First-principles data

1. Mn₃As in P2₁/m, lead at the arsenic position (Pb_{As}), 1-in-8 replacement: r2SCAN unit cell dimension a 3.911 Å, unit-cell parameter b 3.912 Å, length of lattice vector c 8.537 Å, mean dopant-site bond length (CN = 9) 2.824 Å, relative change in mean atomic volume 7.519 %
2. Zr₄NS, film with its surfaces parallel to the (110) planes, ~8 Å thick ({100} of the parent tetragonal lattice): PBEsol unit cell dimension a 6.935 Å, unit-cell parameter b 11.18 Å, mean NN distance 2.246 Å, thickness between the outermost atoms 7.038 Å
3. CaCs₂I₄ in I4/mmm, selenium at the iodine position (Se_{I}) (2-fold site), 1-in-20 replacement: r2SCAN unit cell dimension a 6.148 Å, length of lattice vector c 19.16 Å, average distance from the dopant site to its nearest neighbor 2.872 Å, relative change in mean atomic volume -0.128 %
4. ZrCuSi2 in P4/nmm: PBEsol unit cell dimension a 3.680 Å, length of lattice vector c 8.948 Å, mass per unit volume 5.781 g/cm^3, mean NN distance 2.533 Å, shortest nearest-neighbor distance 2.399 Å
5. Mo₃W₂Nb₄ in P3̄m1: r2SCAN unit cell dimension a 4.544 Å, length of lattice vector c 8.374 Å, mass per unit volume 11.39 g/cm^3, mean NN distance 2.737 Å, shortest nearest-neighbor distance 2.696 Å
6. Al₅Cu₂ in I4/mmm: r2SCAN unit cell dimension a 2.790 Å, length of lattice vector c 26.03 Å, mass per unit volume 4.296 g/cm^3, mean NN distance 2.646 Å, shortest nearest-neighbor distance 2.536 Å
7. Pt₄Fe₅ in I4/mmm: PBEsol unit cell dimension a 7.979 Å, length of lattice vector c 3.726 Å, mass per unit volume 14.83 g/cm^3, mean NN distance 2.577 Å, average bond length from Fe to its 12 closest atoms 2.631 Å
8. TiZrMg₂N₄ in P2/m, tantalum at the zirconium position (Ta_{Zr}), 1-in-4 replacement: r2SCAN unit cell dimension a 5.363 Å, unit-cell parameter b 3.101 Å, length of lattice vector c 5.356 Å, mean dopant-site bond length (CN = 6) 2.112 Å, relative change in mean atomic volume -1.300 %
9. CuKH₂ in C2/m: PBEsol unit cell dimension a 11.05 Å, unit-cell parameter b 4.617 Å, length of lattice vector c 5.607 Å, mass per unit volume 2.810 g/cm^3, mean NN distance 1.979 Å, interaxial angle β in the conventional cell 120.2 deg
10. MgCd3S4 in P3m1: r2SCAN unit cell dimension a 4.130 Å, length of lattice vector c 13.40 Å
11. AlMo₆Ti in C2/m: r2SCAN unit cell dimension a 9.891 Å, unit-cell parameter b 3.157 Å, length of lattice vector c 8.860 Å
12. La₄As₂SbBi in P2/m, lutetium at the lanthanum position (Lu_{La}) (next to 3 As, 2 Bi and 1 Sb), 1-in-16 replacement: r2SCAN unit cell dimension a 7.787 Å, unit-cell parameter b 4.494 Å, length of lattice vector c 7.842 Å, mean dopant-site bond length (CN = 6) 3.088 Å, relative change in mean atomic volume -1.364 %
13. SnTl₂MgTe₄ in I4̄2m, antimony at the tin position (Sb_{Sn}), 1-in-4 replacement: r2SCAN unit cell dimension a 8.655 Å, length of lattice vector c 7.232 Å, mean dopant-site bond length (CN = 4) 2.866 Å, relative change in mean atomic volume 0.287 %
14. MoWZrN₂ in Cc: r2SCAN unit cell dimension a 8.886 Å, unit-cell parameter b 5.251 Å, length of lattice vector c 5.993 Å
15. L21 AlNi₂V, cobalt at the nickel position (Co_{Ni}), 1-in-16 replacement: r2SCAN unit cell dimension a 5.750 Å, mean dopant-site bond length (CN = 8) 2.495 Å, relative change in mean atomic volume 0.085 %
16. ReVMo₂Te₈ in Imm2: r2SCAN+rVV10 unit cell dimension a 3.534 Å, unit-cell parameter b 28.28 Å, length of lattice vector c 6.136 Å, mass per unit volume 7.851 g/cm^3, mean NN distance 2.701 Å, average bond length from Mo to its 6 closest atoms 2.723 Å
17. Pd₃MgO₆ in Cmmm: r2SCAN unit cell dimension a 7.090 Å, unit-cell parameter b 9.878 Å, length of lattice vector c 3.130 Å
18. Li3NbO4 in I-43m: HSE06 unit cell dimension a 8.385 Å; vs measured: a = 8.433 Å (cubic, powder X-ray diffraction)
19. C (carbon) in Fd3̄m: r2SCAN unit cell dimension a 3.560 Å, mass per unit volume 3.536 g/cm^3, mean NN distance 1.542 Å, average bond length from C to its 4 closest atoms 1.542 Å; vs measured: a = 3.567 Å (diamond, 300 K), density = 3.5 g/cm³ (diamond (bort))
20. Rh₂B in Pnma: r2SCAN unit cell dimension a 5.290 Å, unit-cell parameter b 3.815 Å, length of lattice vector c 6.819 Å, mass per unit volume 10.46 g/cm^3, mean NN distance 2.080 Å, shortest nearest-neighbor distance 2.080 Å
21. delafossite silver indium oxide, germanium at the silver position (Ge_{Ag}), 1-in-13 replacement: r2SCAN unit cell dimension a 3.298 Å, length of lattice vector c 18.89 Å, mean dopant-site bond length (CN = 2) 1.883 Å, relative change in mean atomic volume 0.502 %
22. YMg₅ in R32: r2SCAN unit cell dimension a 5.597 Å, length of lattice vector c 16.52 Å
23. NiCo₇Ru₄ in P3m1: r2SCAN unit cell dimension a 2.597 Å, length of lattice vector c 24.39 Å
24. Cr₂Ti₅C₂N₅ in R3m: PBEsol unit cell dimension a 2.981 Å, length of lattice vector c 50.01 Å
25. In₃Pd₂ in P3̄m1, gallium at the indium position (Ga_{In}) (11-fold site), 1-in-27 replacement: r2SCAN (remark: doubtful: the k-mesh, or the interpolation on it, may be too coarse) unit cell dimension a 4.560 Å, length of lattice vector c 5.511 Å
26. Ti₃Ta₂C₅ in R3̄m: r2SCAN unit cell dimension a 3.107 Å, length of lattice vector c 37.90 Å
27. CuY₄SeS₂ in P2/m, tellurium at the selenium position (Te_{Se}), 1-in-4 replacement: r2SCAN unit cell dimension a 6.973 Å, unit-cell parameter b 3.926 Å, length of lattice vector c 7.011 Å, mean dopant-site bond length (CN = 6) 2.980 Å, relative change in mean atomic volume 1.490 %
28. Ag₂Pd₄La in I4/mmm: r2SCAN unit cell dimension a 6.848 Å, length of lattice vector c 5.444 Å
29. AcCsS₂ in R3̄m: HSE06 unit cell dimension a 4.474 Å, length of lattice vector c 24.28 Å, mass per unit volume 5.018 g/cm^3, mean NN distance 3.159 Å, shortest nearest-neighbor distance 3.015 Å
30. Sc₆O₅ in C2/m, nitrogen at the oxygen position (N_{O}) (site 3 of 3), 1-in-15 replacement: r2SCAN unit cell dimension a 5.473 Å, unit-cell parameter b 9.452 Å, length of lattice vector c 5.469 Å, mean dopant-site bond length (CN = 6) 2.193 Å, relative change in mean atomic volume 0.287 %
31. Fe2PtNi2 in P4mm: PBEsol unit cell dimension a 2.591 Å, length of lattice vector c 17.62 Å
32. GaIn₄As₅ in Cm: r2SCAN unit cell dimension a 7.380 Å, unit-cell parameter b 4.261 Å, length of lattice vector c 17.58 Å